Computed values

rev-vdW-DF2 gives Ge1 S2 Sn1 Te2 (P-3m1, No. 164) (remark: doubtful) an electronic density of states near the Fermi level (within about 0.2 eV) of 0.521 states/eV per atom.